First-principles data

V2MoTe6 (C2/m) (-2.25% uniaxial strain along [010]) was studied in rVV10, where its volume equals 26 Å³ per atom.

MgLaPt2Al2 (P-3m1) was studied in MACE-MPA-0 (machine-learned potential), where its lowest optical phonon at the zone centre (negative if imaginary) equals 58.81 cm⁻¹.

tetragonal B2CS (I-42d) was studied in DFT-PBEsol (remark: doubtful), where its mean electronic relative permittivity equals 7.905, its mean lattice thermal conductivity at 300 K equals 155.5 W/(m K), its lattice thermal conductivity across the c axis at 300 K equals 147.8 W/(m K), its lattice thermal conductivity along the c axis at 300 K equals 170.8 W/(m K), its mean lattice thermal conductivity at 300 K with a single isotope of each element equals 178.3 W/(m K) and its long-wavelength refractive index (mean over directions) equals 2.812.

tetragonal SrTiSb (I4/mmm) was studied in DFT (r2SCAN), where its lattice constant a equals 4.384 Å, its lattice constant c equals 17.29 Å, its density equals 5.144 g/cm³, its mean distance to the nearest neighbour equals 3.028 Å, its shortest distance from Sb to its first shell of neighbours equals 2.913 Å and its longest distance from Sb to its first shell of neighbours equals 3.258 Å.

monoclinic V2CrW3Pt6 (C2/m) was studied in hybrid DFT (HSE06) (remark: not the ground state), where its density of states within about 0.4 eV of the Fermi level equals 0.392 states/eV per atom, its spin polarisation near the Fermi level equals 7.00 % and its largest spin moment on one atom equals 3.386 μB.

triclinic SeTe2 (P1) (biaxial ε_∥ = -1%, (001) plane) was studied in rVV10 (remark: without LO-TO splitting), where its top optical phonon equals 156 cm⁻¹.

Within MACE-MPA-0 (machine-learned potential), HfTiMo6 (Cmmm) is found to have a lowest optical phonon at the zone centre (negative if imaginary) of 136.9 cm⁻¹.

Within AM05, hexagonal Ca3BSbO3 (P6_3/mmc) is found to have a mean electronic relative permittivity of 5.576, a long-wavelength refractive index (mean over directions) of 2.361 and a birefringence (extraordinary less ordinary index) of -0.124.